* gadolinium zirconium oxide Gd2ZrO5 [Cmcm, no. 63]: r²SCAN elastic tensor component C44 57.0 GPa, elastic tensor component C55 60.9 GPa, elastic tensor component C66 11.9 GPa